Calculated properties

Compound & Space group & Case & Functional & Remark & Result \\
\hline
CaAu4Sb2 & Pnma & - & r2SCAN meta-GGA & - & nearest-neighbour bond length d(Au–Sb) 2.81 angstrom; shortest Au–Au distance 2.84 angstrom; nearest-neighbour bond length d(Ca–Au) 3.02 angstrom \\
CaMoO3 & P21/c, monoclinic & - & r²SCAN+U & - & square root of the a-axis mean-square displacement of Ca at 298 K 0.088 angstrom; RMS atomic displacement (Ca, b axis, 298 K) 0.081 angstrom; rms vibrational amplitude of calcium in the c direction at 298 K 0.077 angstrom; square root of the a-axis mean-square displacement of Mo at 298 K 0.053 angstrom; RMS atomic displacement (Mo, b axis, 298 K) 0.054 angstrom; rms vibrational amplitude of molybdenum in the c direction at 298 K 0.052 angstrom \\
Mo2S6W & P3m1, trigonal & - & r²SCAN+rVV10 and r²SCAN & - & hole Fröhlich parameter αh 0.008; polaron binding energy for holes 0.39 meV; m* (hole polaron) 0.82 m_0; effective longitudinal optical phonon frequency 48 meV \\
BMnO4Pb & Pnma, orthorhombic & - & r²SCAN+U & - & square root of the a-axis mean-square displacement of Pb at 298 K 0.105 angstrom; RMS atomic displacement (Pb, b axis, 298 K) 0.107 angstrom; rms vibrational amplitude of lead in the c direction at 298 K 0.081 angstrom; square root of the a-axis mean-square displacement of Mn at 298 K 0.090 angstrom; RMS atomic displacement (Mn, b axis, 298 K) 0.065 angstrom; rms vibrational amplitude of manganese in the c direction at 298 K 0.074 angstrom \\
Na2S4O6·2H2O & C2, monoclinic & holes & r²SCAN + spin-orbit coupling & - & absolute Seebeck coefficient S(T = 900 K) at doping level N = 1e+18 cm⁻³ 774 μV K⁻¹; absolute Seebeck coefficient S(T = 900 K) at doping level N = 1e+19 cm⁻³ 575 μV K⁻¹; absolute Seebeck coefficient S(T = 900 K) at doping level N = 1e+20 cm⁻³ 376 μV K⁻¹; absolute Seebeck coefficient S(T = 900 K) at doping level N = 1e+21 cm⁻³ 176 μV K⁻¹ \\
perovskite GaHoO3 & - & - & r2SCAN meta-GGA & - & square root of the a-axis mean-square displacement of Ho at 298 K 0.059 angstrom; RMS atomic displacement (Ho, b axis, 298 K) 0.066 angstrom; rms vibrational amplitude of holmium in the c direction at 298 K 0.066 angstrom; square root of the a-axis mean-square displacement of Ga at 298 K 0.060 angstrom; RMS atomic displacement (Ga, b axis, 298 K) 0.057 angstrom; rms vibrational amplitude of gallium in the c direction at 298 K 0.059 angstrom \\
As2BaCrO8 & C2/m, monoclinic & calculated at 300 K & r²SCAN+U & - & frequency below which phonons contribute 50% of κL in 100 nm grains 117 cm⁻¹; frequency below which phonons contribute 90% of κL in 100 nm grains 366 cm⁻¹ \\
CuAu-ordered In0.5Al0.5As & - & - & r²SCAN + spin-orbit coupling & - & Seebeck coefficient Sa of the undoped material at 600 K -695 μV K⁻¹; Seebeck coefficient Sa of the undoped material at 900 K -460 μV K⁻¹; intrinsic Seebeck coefficient along the c axis at 600 K -585 μV K⁻¹; intrinsic Seebeck coefficient along the c axis at 900 K -337 μV K⁻¹ \\
Ge2LaLi & Pnma, orthorhombic & holes & r²SCAN + spin-orbit coupling & The undoped crystal's own electrons and holes change the coefficient by 10 μV/K or more up to 10²¹ per cm³ at 300 K, up to 10²¹ at 600 K and up to 10²¹ at 900 K, and the second set's often at heavier doping and lower temperature too. Those values, of which some even have their sign reversed, hang on the overlap, and on giving electrons and holes the same relaxation time. r2SCAN can close a real gap. HSE06 gives these bands no gap & absolute Seebeck coefficient S(T = 300 K) at doping level N = 1e+18 cm⁻³ 5 μV K⁻¹; absolute Seebeck coefficient S(T = 300 K) at doping level N = 1e+19 cm⁻³ 5 μV K⁻¹; absolute Seebeck coefficient S(T = 300 K) at doping level N = 1e+20 cm⁻³ 6 μV K⁻¹; absolute Seebeck coefficient S(T = 300 K) at doping level N = 1e+21 cm⁻³ 6 μV K⁻¹ \\
P6Sn2Sr5 & Pbam, orthorhombic & electron transport & r²SCAN + spin-orbit coupling & The undoped crystal's own electrons and holes change the coefficient by 10 μV/K or more up to 10¹⁸ per cm³ at 900 K, and the second set's often at heavier doping and lower temperature too. Those values hang on the gap, and on giving electrons and holes the same relaxation time. r2SCAN usually makes a gap too narrow. HSE06 gives these bands a gap of 1.02 eV & (S²σ/τ)_max at T = 300 K 4.5 ×10¹⁰ W/(m K² s); (S²σ/τ)_max at T = 600 K 14 ×10¹⁰ W/(m K² s); (S²σ/τ)_max at T = 900 K 25 ×10¹⁰ W/(m K² s) \\
Lu3Ga5O12 garnet & - & - & r2SCAN meta-GGA & - & dν/dP of the highest-wavenumber mode 4.7 cm-1/GPa; mode Grüneisen parameter γ of the highest optical phonon 1.12; lowest mode Grüneisen constant from 50 cm-1 upwards 0.3; bulk modulus of elasticity 183 GPa \\
GeSe2Sn & Pmc21, orthorhombic & - & r²SCAN+rVV10 and r²SCAN & - & ν of the strongest IR band 140 cm⁻¹; absolute infrared intensity of the most intense band 505 km/mol; ΣI_IR 1408 km/mol; highest LO frequency of the IR-active modes 222 cm⁻¹ \\